First-principles data

Task: estimate the HSE06 on r2SCAN geometries result for an O atom (bonded to 1 In and 2 Ga; 2.41 Å from the defect) at an O vacancy holding one H (charge -1; as H on metal; the missing O was bonded to 1 In and 2 Ga; nearest metals In at 1.5 Å, Ga at 2.1 Å, Ga at 2.1 Å, In at 3.2 Å and Ga at 3.4 Å) in amorphous In-Ga mixed oxide with a molar In-to-Ga ratio of 2:1 (remark: such values missed their lab check; a learned potential made the glass; the structure isn't a minimum in HSE06; it may ionize in a larger cell; metals trap two of the electrons, and in HSE06 such forms are almost never as stable as charge +1).
Answer: ¹⁷O quadrupole coupling C_Q (eQV_zz/h) 5.90 MHz

Q: What does HSE06 on r2SCAN geometries give for an O atom (bonded to 4 In at 2.14 to 2.36 Å) in In-Ga-Zn oxide (amorphous, 2:3:1 metal atomic ratio) (pristine, quenched model 4) (remark: such values missed their lab check; a learned potential made the glass; the sign means little, as η is near 1)?
A: The ¹⁷O quadrupole coupling C_Q (eQV_zz/h) is 2.66 MHz.

Q: What does r2SCAN meta-GGA give for an O atom (bonded to 3 Ga; 2.93 Å from the defect) at an O vacancy holding one H (charge -1; as H on metal; the missing O was bonded to 3 Ga; nearest metals Ga at 2.0 Å, Ga at 2.2 Å, Ga at 2.2 Å, Ga at 3.4 Å and In at 3.5 Å) in amorphous In-Ga oxide (In:Ga = 1:5) (remark: such values missed their lab check; a learned potential made the glass; it may ionize in a larger cell; metals trap two of the electrons, and in HSE06 such forms are almost never as stable as charge +1)?
A: The ¹⁷O quadrupole coupling C_Q (eQV_zz/h) is 6.41 MHz and the quadrupolar asymmetry parameter ηQ is 0.64.

Task: estimate the r2SCAN meta-GGA result for an O atom (bonded to 1 Ga and 3 Zn; 2.59 Å from the defect) at interstitial H (charge -1; as H on metal; nearest metals In at 1.8 Å, Zn at 1.9 Å, Zn at 2.5 Å, Zn at 3.0 Å and Zn at 3.0 Å) in In-Ga-Zn oxide (amorphous, 1:3:6 metal atomic ratio) (remark: such values missed their lab check; a learned potential made the glass; usually not the lowest form at this charge).
Answer: ¹⁷O quadrupole coupling C_Q (eQV_zz/h) 2.42 MHz and quadrupolar asymmetry parameter ηQ 0.57

Task: estimate the r2SCAN meta-GGA result for an O atom (bonded to 2 In and 1 Ga at 1.84 to 2.13 Å) in amorphous In-Ga oxide (In:Ga = 1:1) (defect-free, quenched sample 8) (remark: such values missed their lab check; a learned potential made the glass).
Answer: ¹⁷O quadrupole coupling C_Q (eQV_zz/h) 5.53 MHz and quadrupolar asymmetry parameter ηQ 0.42

Q: What does HSE06 on r2SCAN geometries give for an O atom (bonded to 1 Ga and 3 Zn; 3.78 Å from the defect) at an O vacancy (charge 0; the missing O was bonded to 1 Ga and 3 Zn; nearest metals Ga at 1.4 Å, Zn at 2.0 Å, Zn at 2.4 Å, Zn at 2.5 Å and Ga at 3.4 Å) in amorphous Ga-Zn mixed oxide with a molar Ga-to-Zn ratio of 1:2 (remark: such values missed their lab check; a learned potential made the glass; includes a lasting rearrangement of the glass)?
A: The ¹⁷O quadrupole coupling C_Q (eQV_zz/h) is -1.78 MHz.

Task: estimate the r2SCAN meta-GGA result for an O atom (bonded to 2 Ga and 1 Zn; 2.71 Å from the defect) at interstitial H (charge -1; as H on metal; nearest metals Ga at 1.8 Å, In at 1.9 Å, Ga at 3.1 Å, Ga at 3.3 Å and Ga at 3.3 Å) in In-Ga-Zn oxide (amorphous, 1:3:2 metal atomic ratio) (remark: such values missed their lab check; a learned potential made the glass; usually not the lowest form at this charge; includes a lasting rearrangement of the glass; the sign means little, as η is near 1).
Answer: ¹⁷O quadrupole coupling C_Q (eQV_zz/h) 3.90 MHz and quadrupolar asymmetry parameter ηQ 0.99

Task: estimate the r2SCAN meta-GGA result for an O atom (bonded to 3 Ga; 3.44 Å from the defect) at interstitial H (charge -1; as H on metal; nearest metals Zn at 1.7 Å, Zn at 1.7 Å, Ga at 2.6 Å, Ga at 3.1 Å and In at 3.3 Å) in In-Ga-Zn oxide (amorphous, 1:4:1 metal atomic ratio) (remark: such values missed their lab check; a learned potential made the glass; usually not the lowest form at this charge).
Answer: ¹⁷O quadrupole coupling C_Q (eQV_zz/h) 6.17 MHz and quadrupolar asymmetry parameter ηQ 0.28

Task: estimate the HSE06 on r2SCAN geometries result for an O atom (bonded to 2 In and 2 Zn; 3.30 Å from the defect) at an O vacancy holding one H (charge +1; as H on metal; the missing O was bonded to 3 In; nearest metals In at 2.1 Å, In at 2.2 Å, In at 2.5 Å, Zn at 3.1 Å and Zn at 3.1 Å) in amorphous In-Zn mixed oxide with a molar In-to-Zn ratio of 2:1 (remark: such values missed their lab check; a learned potential made the glass).
Answer: ¹⁷O quadrupole coupling C_Q (eQV_zz/h) -2.58 MHz

Q: What does r2SCAN meta-GGA give for an O atom (bonded to 2 In, 1 Ga and 1 Zn; 3.63 Å from the defect) at interstitial H (charge -1; as a hydroxyl; nearest metals In at 2.6 Å, In at 2.6 Å, Ga at 2.7 Å, In at 2.7 Å and Ga at 3.0 Å) in In-Ga-Zn oxide (amorphous, 3:2:1 metal atomic ratio) (remark: such values missed their lab check; a learned potential made the glass; it may ionize in a larger cell; metals trap two of the electrons, and in HSE06 such forms are almost never as stable as charge +1)?
A: The ¹⁷O quadrupole coupling C_Q (eQV_zz/h) is -2.54 MHz and the quadrupolar asymmetry parameter ηQ is 0.70.

Task: estimate the HSE06 on r2SCAN geometries result for an O atom (bonded to 4 In at 2.14 to 2.43 Å) in In-Ga-Zn oxide (amorphous, 10:1:1 metal atomic ratio) (pristine, quenched model 6) (remark: such values missed their lab check; a learned potential made the glass; the sign means little, as η is near 1).
Answer: ¹⁷O quadrupole coupling C_Q (eQV_zz/h) -3.28 MHz

Task: estimate the LAK on r2SCAN geometries result for an O atom (bonded to 3 Ga; 3.87 Å from the defect) at interstitial H (charge -1; as a hydroxyl; nearest metals Zn at 2.3 Å, Ga at 2.4 Å, Ga at 2.5 Å, Zn at 2.6 Å and Ga at 3.3 Å) in amorphous Ga-Zn mixed oxide with a molar Ga-to-Zn ratio of 2:1 (remark: such values missed their lab check; a learned potential made the glass; it may ionize in a larger cell; metals trap two of the electrons).
Answer: ¹⁷O quadrupole coupling C_Q (eQV_zz/h) 4.65 MHz